Calculations on perovskite-type CaTiO₃ in which yttrium replaces 2 of the calcium atoms and aluminum replaces 2 of the titanium atoms in 8 formula units (single-domain crystal at 0 K modeled by one zero-stress SQS, strain held fixed, space group P1, pseudocubic lattice constants a ≤ b ≤ c) with DFT (PBEsol) (remark: the same calculation in r2SCAN+rVV10 missed its lab check; the perovskite cell's tilts and polarity may come from its cation order; the cell is polar, so this may be a frozen ferroelectric's response; r2SCAN+rVV10 overestimates undoped CaTiO3's permittivity) yield an isotropic average of the static dielectric tensor of 71.2, a static relative permittivity along the a axis of 79.8, a static κ along the b axis of 68.8 and a static dielectric tensor component εcc of 65.1.

Calculations on Ba-doped, O-deficient tetragonal HfO₂ (P42/nmc) with Ba on 6.25% of cation sites and compensating vacancies on 3.12% of O sites (Hf₃₀Ba₂O₆₂ SQS supercell, one configuration, matched to the polar phase's (001) plane at 0% biaxial strain, own lowest-energy orientation) with DFT (PBEsol) (remark: the same calculation in r2SCAN+rVV10 missed its lab check; the tetragonal cell is distorted, and is tetragonal only on average) yield a mean strain-clamped static permittivity, electronic plus ionic of 27.1, a zero-frequency out-of-plane permittivity, strain-clamped, with in-plane fourfold axis of 30.6, a smallest principal static relative permittivity, strain-clamped of 23.1, an ε2^S (static, ε1^S ≤ ε2^S ≤ ε3^S, principal values) of 27.5 and a largest principal static εr at constant strain of 30.6.

Calculations on t-phase (P42/nmc) ZrO₂ with Gd and Ce dopants on 6.25% and 3.12% of the cation sites and compensating vacancies on 1.56% of the O sublattice (zero pressure, one Zr₂₉Gd₂CeO₆₃ SQS) with DFT-LDA (remark: the same calculation in r2SCAN+rVV10 missed its lab check) yield a mean strain-clamped static permittivity, electronic plus ionic of 36.0, a smallest principal static relative permittivity, strain-clamped of 25.2, an ε2^S (static, ε1^S ≤ ε2^S ≤ ε3^S, principal values) of 37.4 and a largest principal static εr at constant strain of 45.4.

Calculations on polar orthorhombic (Pca21) HfO₂ with Ce on 37.5% of the cation sites (zero pressure, one Hf₂₀Ce₁₂O₆₄ SQS) with hybrid DFT (HSE06) (remark: the polar phase is strongly distorted; linear only in small fields) yield a mean strain-clamped static permittivity, electronic plus ionic of 32.1, a static dielectric constant along the long a axis at fixed strain of 23.8, a low-frequency dielectric constant along [010], clamped cell of 30.0 and a static dielectric tensor component ε33 at fixed strain, with 3 along the polar axis c of 42.6.

With DFT (r2SCAN), we obtain for Ge-substituted Hf₀.₅Zr₀.₅O₂ (monoclinic, P21/c) with a Ge cation fraction of 6.25% (Hf₁₅Zr₁₅Ge₂O₆₄ SQS supercell, one configuration, matched to the polar phase's (001) plane at -1% biaxial strain, own lowest-energy orientation) (remark: not checked against measurements) a mean strain-clamped static permittivity, electronic plus ionic of 18.9, a static permittivity normal to the film at fixed strain, with its long axis along the film's normal and its twofold axis in the film's plane of 16.1, an average high-frequency dielectric constant ε∞ of 4.71, a smallest principal static relative permittivity, strain-clamped of 15.9, an ε2^S (static, ε1^S ≤ ε2^S ≤ ε3^S, principal values) of 20.4 and a largest principal static εr at constant strain of 20.6.

With hybrid DFT (HSE06), we obtain for polar orthorhombic (Pca21) HfO₂ with Si on 6.25% of the cation sites (zero pressure, one Hf₃₀Si₂O₆₄ SQS) a mean strain-clamped static permittivity, electronic plus ionic of 24.1, a static dielectric constant along the long a axis at fixed strain of 18.4, a low-frequency dielectric constant along [010], clamped cell of 26.1 and a static dielectric tensor component ε33 at fixed strain, with 3 along the polar axis c of 27.8.

Calculations on (Ba, F) co-doped rutile TiO₂ with 1 Ba replacing Ti and 2 F replacing O in 8 formula units (most stable arrangement identified, unstressed, Imm2 (No. 44), ideal rutile frame with a ≤ b, mechanically clamped monodomain at 0 K) with DFT-LDA (remark: the same calculation in r2SCAN+rVV10 missed its lab check; the rutile cell is partly reconstructed; undoped rutile TiO2 comes out much too soft) yield an isotropic average of the static dielectric tensor of 28.4, a static relative permittivity along the a axis of 29.2, a static κ along the b axis of 29.2 and a static dielectric tensor component εcc of 26.7.

With DFT (r2SCAN), we obtain for Sn-substituted HfO₂ (monoclinic, P21/c) with a Sn cation fraction of 6.25% (zero pressure, one Hf₃₀Sn₂O₆₄ SQS) a mean strain-clamped static permittivity, electronic plus ionic of 17.6, a smallest principal static relative permittivity, strain-clamped of 14.5, an ε2^S (static, ε1^S ≤ ε2^S ≤ ε3^S, principal values) of 18.2 and a largest principal static εr at constant strain of 20.1.

With DFT-LDA, we obtain for a SrTiO₃/CaTiO₃ superlattice (perovskite structure, (110) orientation) (1 and 1 cation planes in turn, stress-free, space group P42mc, pseudocubic axes a ≤ b, single domain at 0 K and fixed strain) (remark: the same calculation in r2SCAN+rVV10 missed its lab check; the cell is polar, so this may be a frozen ferroelectric's response; omits the quantum motion that keeps real SrTiO3 non-polar) an isotropic average of the static dielectric tensor of 97.6, a static dielectric constant along the stacking direction of 123, a static relative permittivity along the a axis of 123, a static κ along the b axis of 123 and a static dielectric tensor component εcc of 45.8.

With DFT (r2SCAN), we obtain for monoclinic (P21/c) ZrO2 with Nd on 12.5% of the cation sites and compensating vacancies on 3.12% of the O sites (stress-free, one quasi-random Zr28Nd4O62 cell) a mean strain-clamped static permittivity, electronic plus ionic of 20.7, a smallest principal static relative permittivity, strain-clamped of 17.7, an ε2^S (static, ε1^S ≤ ε2^S ≤ ε3^S, principal values) of 21.4 and a largest principal static εr at constant strain of 23.0.

Calculations on Sn-substituted HfO₂ (monoclinic, P21/c) with a Sn cation fraction of 3.12% (zero pressure, one Hf₃₁SnO₆₄ SQS) with hybrid DFT (HSE06) yield a mean strain-clamped static permittivity, electronic plus ionic of 17.0, a smallest principal static relative permittivity, strain-clamped of 14.3, an ε2^S (static, ε1^S ≤ ε2^S ≤ ε3^S, principal values) of 17.5 and a largest principal static εr at constant strain of 19.3.

With DFT-LDA, we obtain for Ge-substituted ZrO₂ (monoclinic, P21/c) with a Ge cation fraction of 6.25% (Zr₃₀Ge₂O₆₄ SQS supercell, one configuration, matched to the polar phase's (111) plane at 0% biaxial strain, own lowest-energy orientation) (remark: not checked against measurements; the monoclinic phase is strongly distorted) a mean strain-clamped static permittivity, electronic plus ionic of 26.8, a static out-of-plane κ at fixed strain, long axis ≈55° and twofold axis ≈55° from the film normal, normal within its acute angle of 23.8, an average high-frequency dielectric constant ε∞ of 5.27, a smallest principal static relative permittivity, strain-clamped of 17.9, an ε2^S (static, ε1^S ≤ ε2^S ≤ ε3^S, principal values) of 24.9 and a largest principal static εr at constant strain of 37.6.

Calculations on monoclinic (P21/c) Hf0.5Zr0.5O2 with Ga on 6.25% of the cation sites and compensating vacancies on 1.56% of the O sites (clamped to the polar phase's (111) plane at +3% biaxial strain, in its own lowest orientation, one quasi-random Hf15Zr15Ga2O63 cell) with DFT (PBEsol) (remark: not checked against measurements) yield a mean strain-clamped static permittivity, electronic plus ionic of 21.6, an out-of-plane static permittivity at fixed strain, long axis about 55° and twofold axis about 55° from the film normal, with the normal inside the obtuse monoclinic angle of 21.0, an average high-frequency dielectric constant ε∞ of 5.21, a smallest principal static relative permittivity, strain-clamped of 18.3, an ε2^S (static, ε1^S ≤ ε2^S ≤ ε3^S, principal values) of 21.4 and a largest principal static εr at constant strain of 25.1.

With DFT-LDA, we obtain for perovskite SrTiO3 with 1 Ba for Sr in 4 formula units ((001) film at 0% biaxial strain, space group Pm, pseudocubic axes a ≤ b, single domain at 0 K and fixed strain) (remark: the same calculation in r2SCAN+rVV10 missed its lab check; a very soft mode makes the permittivity uncertain normal to the film; functionals disagree over twofold along one direction; for one orientation of the dopants; the cell is polar, so this may be a frozen ferroelectric's response; its symmetry isn't settled; omits the quantum motion that keeps real SrTiO3 non-polar) an isotropic average of the static dielectric tensor of 452, a static dielectric constant perpendicular to the film of 560, a static relative permittivity along the a axis of 397, a static κ along the b axis of 397 and a static dielectric tensor component εcc of 560.

With DFT (PBEsol), we obtain for polar orthorhombic (Pca21) Hf0.5Zr0.5O2 with Mg on 3.12% of the cation sites and compensating vacancies on 1.56% of the O sites ((001) film at -1% biaxial strain, one quasi-random Zr16Hf15MgO63 cell) (remark: not checked against measurements) a mean strain-clamped static permittivity, electronic plus ionic of 23.3, an out-of-plane static dielectric constant at fixed strain of 25.0, an average high-frequency dielectric constant ε∞ of 5.25, a static dielectric constant along the long a axis at fixed strain of 20.3, a low-frequency dielectric constant along [010], clamped cell of 24.7 and a static dielectric tensor component ε33 at fixed strain, with 3 along the polar axis c of 25.0.

Calculations on Y-doped, O-deficient tetragonal HfO₂ (P42/nmc) with Y on 6.25% of cation sites and compensating vacancies on 1.56% of O sites (Hf₃₀Y₂O₆₃ SQS supercell, one configuration, matched to the polar phase's (111) plane at +3% biaxial strain, own lowest-energy orientation) with r²SCAN+rVV10 (remark: this method missed its lab check; the tetragonal cell is distorted, and is tetragonal only on average) yield a mean strain-clamped static permittivity, electronic plus ionic of 27.7, a static permittivity normal to the film at fixed strain, with its fourfold axis at about 55° to the film's normal of 22.6, a smallest principal static relative permittivity, strain-clamped of 19.1, an ε2^S (static, ε1^S ≤ ε2^S ≤ ε3^S, principal values) of 27.3 and a largest principal static εr at constant strain of 36.6.